First-principles data

TaNb2C2 (Immm) was studied in r²SCAN, where its Ta 5d PDOS per atom integrated over occupied states equals 3.8, its occupied Ta 5d band center relative to the Fermi level equals -3.18 eV, its Nb 4d PDOS per atom integrated over occupied states equals 4.0, its occupied Nb 4d band center relative to the Fermi level equals -3.26 eV, its C 2p PDOS per atom integrated over occupied states equals 3.2 and its occupied C 2p band center relative to the Fermi level equals -4.48 eV.

Nb$_4$TiC$_4$ (I4/m) was studied in r²SCAN, where its net magnetization equals 0.0 Bohr magnetons per atom.

Within r²SCAN, Mg3TiIr4 (P4/mmm) is found to have a reflectivity (450 nm) of 53 %, a reflectivity (550 nm) of 58 %, a reflectivity (633 nm) of 53 % and a reflectivity (650 nm) of 52 %.

Tl$_3$RbCs$_2$Cl$_6$ (C2/m) was studied in r2SCAN+rVV10, where its effective electron mass at 27° to the c direction equals 0.65 m_0 and its electron effective mass perpendicular to that direction equals 0.48 m_0.

Within r2SCAN+U+rVV10, K3Cr2Cl7 (I4/mmm) is found to have a formation energy of -1.8 eV/atom.

Within r2SCAN+rVV10, PtSrSb$_2$ (Cmcm) is found to have an average Sr Bader charge of 1.44 e, an average Pt Bader charge of -1.13 e and an average Sb Bader charge of -0.15 e.

TlAgO2 (R-3m) was studied in r²SCAN, where its interband absorption onset energy equals 2.00 eV, its solar-weighted absorptance of an optically thick sample equals 81 %, its fraction of daylight transmitted by a 10-nm-thick film equals 75 %, its energy width ΔE of the hyperbolic window equals 0.00 eV and its average interband contribution to Im(ε) in the 800–2500 nm range equals 0.40.

Al$_3$Cu$_2$Mg$_2$ (C2/m) was studied in r²SCAN, where its product of resistivity and electron mean free path along the least favourable axis equals 15.6 ×10⁻¹⁶ Ω m².